Computed values

Mg5ZnO6 [P2/m], -2.4% uniaxial strain along [001] by rigid-ion Morse (force field) => strain energy E$_{s}$ 4.485 meV per atom, uniaxial tensile stress (negative in compression) -6.264 GPa
LiAuSb [P4/nmm], under biaxial strain of -2% in the (100) plane by MACE-MPA-0 (machine-learned potential) => V/N 23 A^3/atom
AlInN$_{2}$ [R3m] by HSE06@PBE => theoretical direct band gap 1.908 eV; vs measured: Al0.5In0.5N (alloy, wurtzite, P63mc): optical gap = 2.56 eV (film, sputtered on sapphire, degenerate n-type 10^20-10^21 cm-3, Burstein-Moss shifted)
GeSi2C3 [P63mc], -2.4% biaxial strain in the (11-20) plane by DFT (PBE) => strain perpendicular to the (11$\bar{2}$0) plane 0.952 %